Relaxed structures from a DFT study of a neutral C atom on Si's site in clean Si(001)-2×1, strained by +3.0% in its plane

They can include metastable forms, forms that only their symmetry keeps from distorting, and reference structures, such as a clean host or a free molecule. Many lattices were held, and may come from another functional. Learned potentials proposed many of the starting structures, and made any amorphous part.

A slab (1 C, 32 H and 223 Si atoms), relaxed in r2SCAN+rVV10 with the first 64 atoms held:
256
Lattice="15.836 0 0 0 15.836 0 0 0 30" pbc="T T F"
H 1.154 1.98 6
H 2.805 1.98 6
H 5.113 1.98 6
H 6.764 1.98 6
H 9.072 1.98 6
H 10.723 1.98 6
H 13.031 1.98 6
H 14.682 1.98 6
H 1.154 5.939 6
H 2.805 5.939 6
H 5.113 5.939 6
H 6.764 5.939 6
H 9.072 5.939 6
H 10.723 5.939 6
H 13.031 5.939 6
H 14.682 5.939 6
H 1.154 9.898 6
H 2.805 9.898 6
H 5.113 9.898 6
H 6.764 9.898 6
H 9.072 9.898 6
H 10.723 9.898 6
H 13.031 9.898 6
H 14.682 9.898 6
H 1.154 13.857 6
H 2.805 13.857 6
H 5.113 13.857 6
H 6.764 13.857 6
H 9.072 13.857 6
H 10.723 13.857 6
H 13.031 13.857 6
H 14.682 13.857 6
Si 0 1.98 6.942
Si 3.959 1.98 6.942
Si 7.918 1.98 6.942
Si 11.877 1.98 6.942
Si 0 5.939 6.942
Si 3.959 5.939 6.942
Si 7.918 5.939 6.942
Si 11.877 5.939 6.942
Si 0 9.898 6.942
Si 3.959 9.898 6.942
Si 7.918 9.898 6.942
Si 11.877 9.898 6.942
Si 0 13.857 6.942
Si 3.959 13.857 6.942
Si 7.918 13.857 6.942
Si 11.877 13.857 6.942
Si 0 0 8.273
Si 3.959 0 8.273
Si 7.918 0 8.273
Si 11.877 0 8.273
Si 0 3.959 8.273
Si 3.959 3.959 8.273
Si 7.918 3.959 8.273
Si 11.877 3.959 8.273
Si 0 7.918 8.273
Si 3.959 7.918 8.273
Si 7.918 7.918 8.273
Si 11.877 7.918 8.273
Si 0 11.877 8.273
Si 3.959 11.877 8.273
Si 7.918 11.877 8.273
Si 11.877 11.877 8.273
Si 1.98 0 9.593
Si 5.938 0 9.603
Si 9.898 0 9.594
Si 13.857 0 9.603
Si 1.979 3.959 9.594
Si 5.938 3.958 9.604
Si 9.897 3.958 9.594
Si 13.857 3.958 9.604
Si 1.98 7.918 9.595
Si 5.938 7.918 9.605
Si 9.898 7.918 9.595
Si 13.857 7.918 9.604
Si 1.979 11.877 9.594
Si 5.938 11.877 9.604
Si 9.897 11.877 9.594
Si 13.857 11.878 9.604
Si 1.98 1.978 10.916
Si 5.937 1.978 10.933
Si 9.897 1.978 10.917
Si 13.857 1.977 10.933
Si 1.979 5.938 10.918
Si 5.937 5.937 10.934
Si 9.897 5.938 10.918
Si 13.857 5.937 10.934
Si 1.979 9.898 10.918
Si 5.937 9.898 10.934
Si 9.897 9.898 10.918
Si 13.856 9.898 10.934
Si 1.98 13.858 10.916
Si 5.938 13.857 10.933
Si 9.897 13.857 10.917
Si 13.857 13.858 10.933
Si 0.011 1.975 12.251
Si 3.949 1.977 12.252
Si 7.926 1.976 12.251
Si 11.868 1.977 12.251
Si 0.009 5.936 12.253
Si 3.948 5.937 12.253
Si 7.926 5.936 12.252
Si 11.867 5.936 12.252
Si 0.009 9.898 12.253
Si 3.948 9.899 12.254
Si 7.926 9.897 12.252
Si 11.867 9.899 12.252
Si 0.011 13.86 12.251
Si 3.949 13.859 12.252
Si 7.926 13.858 12.251
Si 11.868 13.859 12.251
Si 0.015 -0.001 13.584
Si 3.943 0 13.582
Si 7.925 -0.001 13.582
Si 11.862 0 13.581
Si 0.015 3.953 13.576
Si 3.948 3.955 13.579
Si 7.932 3.954 13.577
Si 11.868 3.955 13.578
Si 0.009 7.917 13.579
Si 3.942 7.918 13.579
Si 7.925 7.917 13.578
Si 11.86 7.918 13.577
Si 0.016 11.881 13.575
Si 3.948 11.881 13.579
Si 7.932 11.879 13.577
Si 11.868 11.881 13.578
Si 1.981 -0.001 14.946
Si 5.932 -0.001 14.884
Si 9.892 -0.001 14.935
Si 13.855 -0.001 14.877
Si 1.98 3.952 14.933
Si 5.941 3.953 14.876
Si 9.9 3.953 14.93
Si 13.863 3.951 14.876
Si 1.974 7.917 14.935
Si 5.932 7.917 14.879
Si 9.892 7.917 14.931
Si 13.85 7.917 14.876
Si 1.981 11.882 14.932
Si 5.942 11.881 14.877
Si 9.9 11.882 14.93
Si 13.863 11.884 14.875
Si 5.936 1.978 16.199
Si 13.859 1.973 16.196
Si 5.936 5.932 16.187
Si 13.858 5.932 16.184
Si 5.936 9.902 16.188
Si 13.858 9.902 16.184
Si 5.937 13.856 16.2
Si 13.859 13.861 16.195
Si 1.984 1.981 16.285
Si 9.895 1.977 16.275
Si 1.976 5.931 16.267
Si 9.895 5.933 16.264
Si 1.976 9.903 16.268
Si 9.895 9.902 16.264
Si 1.984 13.852 16.286
Si 9.895 13.857 16.276
Si 11.92 5.926 17.543
Si 11.921 9.907 17.543
Si 4.008 1.987 17.578
Si 7.873 1.977 17.565
Si 11.921 1.969 17.559
Si 15.792 1.975 17.567
Si 3.998 5.93 17.551
Si 7.874 5.932 17.551
Si 15.791 5.935 17.555
Si 3.997 9.903 17.551
Si 7.874 9.903 17.55
Si 15.791 9.9 17.555
Si 4.008 13.847 17.578
Si 7.873 13.859 17.565
Si 11.921 13.863 17.558
Si 15.792 13.859 17.568
Si 11.956 7.917 18.841
Si 4.039 -0.001 18.892
Si 7.881 0 18.897
Si 15.798 -0.001 18.902
Si 11.913 3.948 18.878
Si 4.008 3.972 18.91
Si 7.84 3.957 18.888
Si 15.757 3.959 18.886
Si 4.024 7.916 18.853
Si 7.874 7.917 18.858
Si 15.804 7.917 18.878
Si 4.007 11.861 18.91
Si 7.84 11.878 18.887
Si 11.914 11.885 18.879
Si 15.755 11.875 18.887
Si 11.947 15.834 18.899
Si 9.932 7.917 20.024
Si 9.917 -0.001 20.106
Si 9.874 3.903 20.077
Si 1.948 3.961 20.087
Si 2.013 7.917 20.076
Si 1.947 11.871 20.088
Si 9.873 11.93 20.077
Si 2.012 15.834 20.093
Si 5.964 0 20.345
Si 13.823 3.953 20.335
Si 5.938 7.917 20.291
Si 13.871 7.917 20.306
Si 13.822 11.88 20.337
Si 13.875 -0.001 20.354
Si 5.934 3.986 20.373
Si 5.935 11.848 20.371
Si 9.877 5.916 21.279
Si 9.877 9.917 21.281
Si 1.974 1.981 21.378
Si 9.884 1.964 21.405
Si 1.982 5.941 21.373
Si 1.981 9.891 21.374
Si 1.974 13.85 21.378
Si 9.885 13.869 21.403
Si 5.937 1.984 21.722
Si 13.842 1.984 21.731
Si 5.966 6.002 21.731
Si 13.857 5.952 21.691
Si 5.966 9.831 21.73
Si 13.856 9.881 21.693
Si 5.937 13.85 21.72
Si 13.842 13.85 21.733
Si 11.714 5.927 22.826
Si 11.713 9.907 22.828
Si 3.823 1.89 22.9
Si 11.733 1.867 22.936
Si 0.127 2.081 22.903
Si 8.03 2.106 22.923
Si 0.127 5.844 22.895
Si 3.835 6.055 22.901
Si 8.132 6.19 22.857
Si 8.131 9.641 22.858
Si 3.835 9.78 22.901
Si 0.126 9.989 22.898
Si 8.031 13.729 22.921
Si 0.127 13.75 22.906
Si 3.824 13.944 22.9
Si 11.731 13.967 22.935
C 8.769 7.915 23.333
Si 10.579 7.916 23.367
Si 8.917 0 23.622
Si 10.785 3.911 23.565
Si 2.954 3.976 23.605
Si 1.004 7.918 23.608
Si 2.953 11.859 23.604
Si 10.787 11.922 23.567
Si 0.999 15.833 23.61
Si 8.592 4.123 24.128
Si 8.593 11.71 24.122
Si 0.73 3.967 24.248
Si 3.22 15.834 24.233
Si 11.141 -0.001 24.306
Si 3.221 7.917 24.268
Si 0.728 11.866 24.254

A slab (1 C, 32 H and 223 Si atoms), relaxed in r2SCAN+rVV10 with the first 64 atoms held:
256
Lattice="15.836 0 0 0 15.836 0 0 0 30" pbc="T T F"
H 1.154 1.98 6
H 2.805 1.98 6
H 5.113 1.98 6
H 6.764 1.98 6
H 9.072 1.98 6
H 10.723 1.98 6
H 13.031 1.98 6
H 14.682 1.98 6
H 1.154 5.939 6
H 2.805 5.939 6
H 5.113 5.939 6
H 6.764 5.939 6
H 9.072 5.939 6
H 10.723 5.939 6
H 13.031 5.939 6
H 14.682 5.939 6
H 1.154 9.898 6
H 2.805 9.898 6
H 5.113 9.898 6
H 6.764 9.898 6
H 9.072 9.898 6
H 10.723 9.898 6
H 13.031 9.898 6
H 14.682 9.898 6
H 1.154 13.857 6
H 2.805 13.857 6
H 5.113 13.857 6
H 6.764 13.857 6
H 9.072 13.857 6
H 10.723 13.857 6
H 13.031 13.857 6
H 14.682 13.857 6
Si 0 1.98 6.942
Si 3.959 1.98 6.942
Si 7.918 1.98 6.942
Si 11.877 1.98 6.942
Si 0 5.939 6.942
Si 3.959 5.939 6.942
Si 7.918 5.939 6.942
Si 11.877 5.939 6.942
Si 0 9.898 6.942
Si 3.959 9.898 6.942
Si 7.918 9.898 6.942
Si 11.877 9.898 6.942
Si 0 13.857 6.942
Si 3.959 13.857 6.942
Si 7.918 13.857 6.942
Si 11.877 13.857 6.942
Si 0 0 8.273
Si 3.959 0 8.273
Si 7.918 0 8.273
Si 11.877 0 8.273
Si 0 3.959 8.273
Si 3.959 3.959 8.273
Si 7.918 3.959 8.273
Si 11.877 3.959 8.273
Si 0 7.918 8.273
Si 3.959 7.918 8.273
Si 7.918 7.918 8.273
Si 11.877 7.918 8.273
Si 0 11.877 8.273
Si 3.959 11.877 8.273
Si 7.918 11.877 8.273
Si 11.877 11.877 8.273
Si 1.979 0 9.593
Si 5.938 0 9.604
Si 9.897 0 9.594
Si 13.857 0 9.603
Si 1.979 3.959 9.594
Si 5.938 3.958 9.604
Si 9.898 3.959 9.595
Si 13.857 3.958 9.605
Si 1.979 7.918 9.594
Si 5.938 7.918 9.604
Si 9.897 7.918 9.595
Si 13.857 7.918 9.605
Si 1.979 11.877 9.594
Si 5.938 11.877 9.604
Si 9.898 11.878 9.595
Si 13.857 11.878 9.605
Si 1.979 1.979 10.916
Si 5.936 1.978 10.934
Si 9.897 1.979 10.918
Si 13.858 1.977 10.934
Si 1.979 5.938 10.917
Si 5.937 5.938 10.934
Si 9.898 5.938 10.918
Si 13.857 5.937 10.934
Si 1.979 9.898 10.917
Si 5.937 9.898 10.934
Si 9.898 9.898 10.918
Si 13.857 9.898 10.934
Si 1.979 13.857 10.916
Si 5.936 13.858 10.934
Si 9.897 13.858 10.918
Si 13.858 13.859 10.934
Si 0.012 1.976 12.252
Si 3.946 1.978 12.252
Si 7.926 1.977 12.252
Si 11.868 1.977 12.252
Si 0.01 5.936 12.253
Si 3.947 5.938 12.252
Si 7.926 5.936 12.252
Si 11.868 5.937 12.253
Si 0.01 9.899 12.253
Si 3.947 9.898 12.252
Si 7.926 9.899 12.252
Si 11.868 9.899 12.253
Si 0.012 13.859 12.252
Si 3.946 13.858 12.252
Si 7.926 13.858 12.252
Si 11.868 13.859 12.252
Si 0.021 0 13.585
Si 3.944 0 13.581
Si 7.932 0 13.582
Si 11.87 0 13.583
Si 0.01 3.954 13.579
Si 3.939 3.957 13.578
Si 7.924 3.956 13.579
Si 11.862 3.956 13.578
Si 0.018 7.917 13.579
Si 3.946 7.918 13.578
Si 7.933 7.917 13.576
Si 11.87 7.918 13.578
Si 0.01 11.881 13.578
Si 3.939 11.879 13.578
Si 7.924 11.879 13.578
Si 11.862 11.88 13.578
Si 1.985 0 14.95
Si 5.936 0 14.877
Si 9.901 0 14.936
Si 13.866 0 14.881
Si 1.974 3.956 14.937
Si 5.929 3.955 14.876
Si 9.893 3.954 14.931
Si 13.854 3.952 14.877
Si 1.983 7.918 14.938
Si 5.941 7.918 14.873
Si 9.902 7.918 14.93
Si 13.864 7.918 14.877
Si 1.973 11.88 14.937
Si 5.929 11.881 14.876
Si 9.892 11.881 14.93
Si 13.854 11.883 14.876
Si 5.931 1.976 16.193
Si 13.859 1.976 16.199
Si 5.933 5.937 16.185
Si 13.861 5.932 16.186
Si 5.934 9.9 16.185
Si 13.861 9.903 16.185
Si 5.931 13.86 16.193
Si 13.859 13.859 16.198
Si 1.981 1.984 16.289
Si 9.896 1.978 16.277
Si 1.976 5.935 16.275
Si 9.898 5.935 16.264
Si 1.976 9.901 16.275
Si 9.898 9.901 16.264
Si 1.981 13.851 16.289
Si 9.895 13.857 16.276
Si 7.872 5.934 17.544
Si 11.924 5.93 17.545
Si 7.872 9.903 17.544
Si 11.924 9.905 17.544
Si 4.008 1.985 17.579
Si 7.867 1.973 17.556
Si 11.921 1.973 17.562
Si 15.79 1.984 17.575
Si 4 5.937 17.557
Si 15.79 5.937 17.563
Si 4 9.899 17.556
Si 15.79 9.9 17.562
Si 4.008 13.851 17.578
Si 7.867 13.863 17.556
Si 11.921 13.862 17.561
Si 15.79 13.852 17.575
Si 3.995 0 18.902
Si 7.833 0 18.891
Si 11.902 -0.001 18.901
Si 15.751 0 18.895
Si 4.052 3.973 18.904
Si 7.873 3.954 18.873
Si 11.96 3.955 18.879
Si 15.798 3.967 18.906
Si 3.98 7.918 18.875
Si 7.834 7.919 18.855
Si 11.919 7.918 18.852
Si 15.747 7.919 18.883
Si 4.052 11.863 18.903
Si 7.873 11.882 18.873
Si 11.961 11.88 18.878
Si 15.797 11.869 18.906
Si 9.874 7.919 20.024
Si 9.92 11.923 20.049
Si 1.944 0 20.093
Si 9.855 0 20.105
Si 9.919 3.914 20.051
Si 2.016 3.966 20.094
Si 1.938 7.919 20.081
Si 2.017 11.869 20.092
Si 13.822 -0.001 20.349
Si 5.902 7.918 20.304
Si 13.815 7.918 20.331
Si 5.915 -0.001 20.354
Si 5.988 3.983 20.365
Si 13.871 3.971 20.358
Si 5.989 11.854 20.365
Si 13.871 11.865 20.358
Si 9.911 5.909 21.276
Si 9.911 9.929 21.276
Si 1.979 1.982 21.38
Si 9.883 1.978 21.387
Si 1.978 5.947 21.381
Si 1.979 9.891 21.382
Si 1.98 13.853 21.379
Si 9.884 13.859 21.386
Si 5.945 1.99 21.728
Si 13.848 1.983 21.728
Si 5.978 5.994 21.733
Si 13.83 5.963 21.737
Si 5.977 9.842 21.733
Si 13.829 9.874 21.739
Si 5.945 13.845 21.728
Si 13.847 13.853 21.728
Si 0.131 1.888 22.904
Si 8.049 1.938 22.921
Si 3.828 2.083 22.903
Si 11.73 2.075 22.906
Si 3.842 5.863 22.899
Si 11.674 5.859 22.883
Si 0.124 6.048 22.909
Si 8.148 6.241 22.852
Si 8.146 9.596 22.851
Si 0.123 9.787 22.911
Si 3.842 9.977 22.902
Si 11.673 9.982 22.884
Si 3.828 13.753 22.904
Si 11.73 13.76 22.908
Si 0.131 13.943 22.902
Si 8.05 13.896 22.92
C 8.849 7.919 23.381
Si 10.653 7.921 23.498
Si 2.957 0 23.613
Si 10.847 -0.001 23.612
Si 1.006 3.972 23.611
Si 8.914 4.074 23.623
Si 2.938 7.92 23.623
Si 8.918 11.762 23.622
Si 1.008 11.861 23.613
Si 8.635 -0.001 24.232
Si 3.232 3.974 24.238
Si 11.126 3.975 24.218
Si 3.235 11.864 24.245
Si 11.131 11.863 24.23
Si 0.735 15.832 24.236
Si 0.715 7.917 24.282

A slab (1 C, 32 H and 223 Si atoms), relaxed in r2SCAN+rVV10 with the first 64 atoms held:
256
Lattice="15.836 0 0 0 15.836 0 0 0 30" pbc="T T F"
H 1.154 1.98 6
H 2.805 1.98 6
H 5.113 1.98 6
H 6.764 1.98 6
H 9.072 1.98 6
H 10.723 1.98 6
H 13.031 1.98 6
H 14.682 1.98 6
H 1.154 5.939 6
H 2.805 5.939 6
H 5.113 5.939 6
H 6.764 5.939 6
H 9.072 5.939 6
H 10.723 5.939 6
H 13.031 5.939 6
H 14.682 5.939 6
H 1.154 9.898 6
H 2.805 9.898 6
H 5.113 9.898 6
H 6.764 9.898 6
H 9.072 9.898 6
H 10.723 9.898 6
H 13.031 9.898 6
H 14.682 9.898 6
H 1.154 13.857 6
H 2.805 13.857 6
H 5.113 13.857 6
H 6.764 13.857 6
H 9.072 13.857 6
H 10.723 13.857 6
H 13.031 13.857 6
H 14.682 13.857 6
Si 0 1.98 6.942
Si 3.959 1.98 6.942
Si 7.918 1.98 6.942
Si 11.877 1.98 6.942
Si 0 5.939 6.942
Si 3.959 5.939 6.942
Si 7.918 5.939 6.942
Si 11.877 5.939 6.942
Si 0 9.898 6.942
Si 3.959 9.898 6.942
Si 7.918 9.898 6.942
Si 11.877 9.898 6.942
Si 0 13.857 6.942
Si 3.959 13.857 6.942
Si 7.918 13.857 6.942
Si 11.877 13.857 6.942
Si 0 0 8.273
Si 3.959 0 8.273
Si 7.918 0 8.273
Si 11.877 0 8.273
Si 0 3.959 8.273
Si 3.959 3.959 8.273
Si 7.918 3.959 8.273
Si 11.877 3.959 8.273
Si 0 7.918 8.273
Si 3.959 7.918 8.273
Si 7.918 7.918 8.273
Si 11.877 7.918 8.273
Si 0 11.877 8.273
Si 3.959 11.877 8.273
Si 7.918 11.877 8.273
Si 11.877 11.877 8.273
Si 1.978 -0.001 9.598
Si 5.939 -0.001 9.604
Si 9.899 -0.001 9.595
Si 13.857 -0.001 9.604
Si 1.978 3.96 9.595
Si 5.939 3.959 9.604
Si 9.898 3.959 9.594
Si 13.856 3.96 9.602
Si 1.979 7.918 9.595
Si 5.939 7.919 9.603
Si 9.898 7.918 9.594
Si 13.857 7.919 9.602
Si 1.978 11.876 9.595
Si 5.939 11.877 9.603
Si 9.898 11.877 9.594
Si 13.857 11.877 9.603
Si 1.976 1.981 10.919
Si 5.939 1.98 10.932
Si 9.9 1.98 10.916
Si 13.856 1.981 10.93
Si 1.977 5.939 10.919
Si 5.94 5.94 10.932
Si 9.899 5.939 10.916
Si 13.855 5.94 10.931
Si 1.977 9.897 10.919
Si 5.94 9.898 10.933
Si 9.9 9.898 10.917
Si 13.857 9.897 10.931
Si 1.976 13.852 10.921
Si 5.94 13.855 10.934
Si 9.901 13.855 10.918
Si 13.861 13.855 10.934
Si 3.949 1.981 12.248
Si 7.93 1.98 12.249
Si 3.95 5.942 12.249
Si 3.95 9.898 12.249
Si 3.949 13.851 12.249
Si 0.003 1.982 12.254
Si 11.871 1.981 12.25
Si 0.004 5.94 12.254
Si 7.93 5.94 12.251
Si 11.869 5.941 12.251
Si 0.005 9.895 12.254
Si 7.931 9.897 12.251
Si 11.871 9.898 12.251
Si 0.007 13.851 12.263
Si 7.931 13.853 12.251
Si 11.875 13.854 12.252
Si 0.006 0.004 13.582
Si 7.931 -0.001 13.574
Si 11.869 -0.001 13.573
Si 0.004 3.963 13.584
Si 3.949 3.962 13.573
Si 7.939 3.96 13.575
Si 11.87 3.962 13.578
Si 0.003 7.918 13.585
Si 3.945 7.921 13.576
Si 7.932 7.919 13.579
Si 11.863 7.919 13.579
Si 0.01 11.866 13.591
Si 3.952 11.874 13.58
Si 7.941 11.873 13.58
Si 11.876 11.874 13.582
Si 3.938 15.833 13.568
Si 1.976 0.006 14.931
Si 13.851 0.002 14.884
Si 1.98 3.962 14.923
Si 5.946 3.962 14.868
Si 9.907 3.961 14.931
Si 13.849 3.967 14.895
Si 1.976 7.92 14.929
Si 5.937 7.92 14.874
Si 9.899 7.92 14.935
Si 13.845 7.917 14.89
Si 1.985 11.872 14.936
Si 5.949 11.87 14.877
Si 9.912 11.874 14.934
Si 13.856 11.862 14.902
Si 5.929 15.831 14.859
Si 9.903 15.832 14.923
Si 5.932 1.974 16.166
Si 13.853 1.982 16.204
Si 5.944 5.941 16.184
Si 13.838 5.95 16.221
Si 5.952 9.893 16.199
Si 13.844 9.877 16.23
Si 5.939 13.856 16.177
Si 13.856 13.856 16.196
Si 1.985 1.99 16.267
Si 9.907 1.974 16.257
Si 1.978 5.938 16.26
Si 9.901 5.941 16.273
Si 1.988 9.892 16.277
Si 9.911 9.896 16.277
Si 1.97 13.859 16.263
Si 9.908 13.856 16.266
Si 7.874 1.956 17.511
Si 4.003 5.936 17.539
Si 7.883 5.944 17.55
Si 3.996 13.866 17.533
Si 7.88 13.857 17.538
Si 4.011 2.003 17.552
Si 11.913 1.977 17.571
Si 15.802 1.983 17.555
Si 15.798 5.94 17.554
Si 11.894 5.952 17.603
Si 4.016 9.89 17.565
Si 7.897 9.894 17.561
Si 11.901 9.874 17.613
Si 15.804 9.891 17.569
Si 11.925 13.855 17.565
Si 15.79 13.859 17.563
Si 4.026 0.012 18.849
Si 7.832 3.928 18.818
Si 15.798 0.007 18.885
Si 4.02 3.985 18.895
Si 11.906 3.958 18.905
Si 15.777 3.964 18.875
Si 4.056 7.895 18.877
Si 7.912 7.918 18.892
Si 15.825 7.907 18.891
Si 3.985 11.892 18.86
Si 7.851 11.885 18.868
Si 11.915 11.88 18.898
Si 15.75 11.876 18.887
Si 7.88 15.832 18.86
Si 11.949 15.831 18.897
Si 11.91 7.905 18.992
Si 9.824 3.852 20.04
Si 2.012 0.013 20.069
Si 1.97 3.976 20.081
Si 2.042 7.905 20.089
Si 1.948 11.887 20.073
Si 9.872 11.922 20.083
Si 9.907 15.832 20.084
Si 5.952 0.021 20.281
Si 13.885 0.016 20.345
Si 5.971 3.979 20.325
Si 13.853 3.955 20.319
Si 9.857 7.833 20.26
Si 6.001 7.89 20.31
Si 13.91 7.906 20.34
Si 5.907 11.908 20.289
Si 13.83 11.871 20.357
Si 9.87 1.927 21.378
Si 1.992 1.991 21.357
Si 9.738 5.722 21.413
Si 2.093 5.938 21.402
Si 1.986 9.901 21.351
Si 9.88 9.998 21.417
Si 1.98 13.87 21.359
Si 9.902 13.868 21.381
Si 5.881 9.908 21.606
Si 5.941 1.982 21.661
Si 13.862 2.005 21.722
Si 6.311 5.939 21.72
Si 13.912 5.921 21.687
Si 13.871 9.87 21.725
Si 5.906 13.894 21.655
Si 13.864 13.868 21.715
C 8.133 5.912 22.562
Si 11.775 5.986 22.829
Si 7.931 9.818 22.796
Si 7.994 13.966 22.844
Si 3.848 1.897 22.861
Si 11.725 1.931 22.876
Si 0.156 2.098 22.898
Si 7.992 2.247 22.881
Si 0.2 5.827 22.903
Si 4.049 6.025 22.904
Si 11.742 9.733 22.907
Si 3.831 9.805 22.865
Si 0.16 9.976 22.895
Si 0.142 13.774 22.894
Si 3.826 13.982 22.879
Si 11.751 13.969 22.893
Si 8.909 7.623 22.977
Si 8.952 0.219 23.518
Si 10.795 4.021 23.492
Si 8.811 11.858 23.529
Si 1.031 0.017 23.597
Si 3.04 3.992 23.592
Si 1.072 7.899 23.603
Si 2.975 11.891 23.58
Si 11.081 11.847 23.658
Si 8.47 4.426 23.902
Si 10.964 7.796 24.123
Si 3.256 0.027 24.236
Si 3.307 7.908 24.21
Si 0.758 11.878 24.218
Si 11.16 0.049 24.251
Si 0.81 3.962 24.261
